Compound & Symmetry & Case & Theory & Remark & Result \\
\hline
lead borophosphate (PbBPO5) & P3121 & biaxially strained by -1.2% in the (10-10) plane & B3PW91 & - & calculated direct band gap 6.549 eV; median optical transition energy 12.05 eV \\
Cu2HgSnS3Te & Cm & under +1.8% shear between [001] and [010] & optB88-vdW & doubtful: the average over energy may be far from the value at the Fermi level itself, and can even change the other way & D(E) averaged from about 0.2 eV below to about 0.2 eV above E_F 0.043 states/eV per atom \\